DFT results

Task: estimate the transition-state theory on rev-vdW-DF2//r2SCAN+rVV10 result for the reaction O-H* + HfCl4 → O-HfCl3* + HCl at a full inhibitor layer of butylphosphonic acid (bound by BuPO3H2 + OH* → PC4H10O3* + H2O; 5.6 per nm²), less one molecule per cell, on Cu2O(100) with 5.6 bridging OH per nm² (a model of copper's native oxide) (1.43 nm² cell, gas at 10 Pa) (remark: not checked against measurements; from a constrained structure, not a true saddle; the reference layer relaxed to a lower form; the true top may be higher; with estimated vibrations).
Answer: base-10 logarithm of the per-site net rate in s⁻¹ at 150 °C, assuming no competing reactions -13.9, base-10 logarithm of the per-site net rate in s⁻¹ at 250 °C, assuming no competing reactions -11.3 and base-10 logarithm of the per-site net rate in s⁻¹ at 350 °C, assuming no competing reactions -9.5